Hg1 S3 Zn2 (Fdd2, no. 43), S on the Hg site
functional: r²SCAN with HSE06 band edges
remark: further charges may be stable
number of unpaired electrons in the +2 charge state: 0.00
number of unpaired electrons in the +1 charge state: 1
number of unpaired electrons in the 0 charge state: 0.00
number of unpaired electrons in the -2 charge state: 0.00